Simulation summary

- HgGaTeI, substitutional Cd on the Ga site in a sheet, 1 in 9: DFT-PBEsol (remark: doubtful) work function Φ 5.2 eV